Calculated properties

## In5N2PSbAs (space group Cm, no. 8)
LDA results
density of states within about 0.4 eV of the Fermi level: 0.133 states/eV per atom